Calculated properties

Q: What does r2SCAN give for the (110) surface of chalcopyrite CuGaTe2 (I-42d) (8.5 Å film)?
A: The electron affinity is 3.85 eV.

Q: What does HISS give for the (100) surface of AgAlCd2Se4 (I-42m, No. 121) (9.0-Å-thick slab)?
A: The electron affinity is 4.49 eV.

Q: What does LAK give for a two-dimensional (2D) nanosheet of BiSiTe3?
A: The electron affinity is 3.68 eV.

Q: What does PBEsol+D3 give for the (100) surface of GeO2 (Pnma, No. 62) (4.8-Å-thick slab)?
A: The electron affinity is 4.56 eV.

Q: What does SCAN give for the (010) surface of CsH2N (P21/m) (10.4 Å film)?
A: The electron affinity is 0.90 eV.

Q: What does PBEsol give for the (110) surface of β-O2Pb (P4_2/mnm, No. 136) (7.1-Å-thick slab)?
A: The electron affinity is 7.23 eV.

Q: What does vdW-DF3-opt2 give for the (001) surface of BiInO3 (Pnma, No. 62) (11.2-Å-thick slab)?
A: The electron affinity is 3.03 eV.

Task: estimate the r2SCAN+rVV10 result for the (10-10) surface of At3CsK2 (P-3m1, No. 164) (13.5-Å-thick slab).
Answer: electron affinity 1.94 eV

Task: estimate the PBEsol result for the (001) surface of SnO2 (Fd-3m) (9.0 Å film).
Answer: electron affinity 5.22 eV
In experiments on SnO2 (phase not stated), the electron affinity is 4.3 eV (conduction band minimum relative to vacuum).

Task: estimate the r2SCAN result for the (100) surface of Ca2O4Zr (Pbam, No. 55) (11.4-Å-thick slab).
Answer: electron affinity 2.79 eV

Q: What does r2SCAN+rVV10 give for the (11-20) surface of PbSnSSe (R3m) (4.2 Å film) (remark: doubtful: the cells may differ in a second way, such as a distortion that only some of them made, so their differences needn't come from the stated change)?
A: The electron affinity is 3.28 eV.

Q: What does HSE12s give for the (100) surface of MoO3Y (Pnma, No. 62) (11.8-Å-thick slab) (remark: not the ground state)?
A: The electron affinity is 2.51 eV.